Calculated properties

According to r2SCAN+rVV10, Li substituting for Ag (next to 4 Ag, 5 Al and 4 Cu) in Ag3CuAl3 (space group I4mm) (1 in 15) has a DOS within ~0.4 eV of E_F of 0.251 states/eV per atom.

At the PBEsol level, ScAsTe (space group P4/nmm) shows a DOS within ~0.4 eV of E_F of 0.316 states/eV per atom.

At the HSE06 level, CsPdBr3 (space group C2/c) shows a theoretical VBM–CBM gap of 2.35 eV.

According to optB88-vdW, the point defect V_Sb (q = 0) (site 2 of 4) in ordered In0.2Al0.8As0.2Sb0.8 (space group R3m) (70-atom host supercell, chemical potentials taken from the elemental phases) (remark: doubtful: it includes the strain energy of another functional's geometry) has an E_form of 2.06 eV.

According to PBEsol, ZrPd2Cu (space group Pmmn) has a DOS within ~0.4 eV of E_F of 0.427 states/eV per atom.

At the PBEsol level, Li3CeBi2 (space group C2/m) shows a lattice parameter along the a axis of 8.052 angstrom, a b-axis length of 4.650 angstrom, a c-axis lattice parameter of 7.370 angstrom, a mass density of 6.967 g/cc, an average distance from each atom to its closest neighbor of 2.883 angstrom and a Ce–neighbour distance averaged over the 14 closest atoms of 3.522 angstrom.

According to PBE0, the point defect N_O in SrHOBr (space group P63mc) (on 1 of 8 sublattice sites) has a total magnetization of the cell of 1 μB.

At the optB86b-vdW level, YNiGa (010) (space group Pnma) (film 8.5 angstroms in thickness) shows a DOS within ~0.2 eV of E_F of 0.711 states/eV per atom.

At the optB86b-vdW level, BaMg2S3 (010) (space group Immm) (film 12.9 angstroms in thickness) shows a CBM depth below vacuum of 3.05 eV.

According to HISS, the (010) surface of Y3Sc7 (space group C2/m) (7.0 Å film) has a theoretical VBM–CBM gap of 0.00 eV.

At the r2SCAN level, the point defect Mn_Cu (site 1 of 3) in ordered ScCu2Ga1.5Al0.5 (space group P-4m2) (on 1 of 16 sublattice sites) shows a DOS within ~0.4 eV of E_F of 0.478 states/eV per atom, a spin polarization ratio near the Fermi energy of 1.71 %, a total magnetization of the cell of 3.825 μB and a maximum atom-resolved spin moment of 3.814 μB.

At the PET-OMat-S (machine-learned potential) level, a neutral O vacancy in α-cristobalite GeO2 (space group P41212) (24-atom cell, Ge-rich) shows an E_form of 0.59 eV.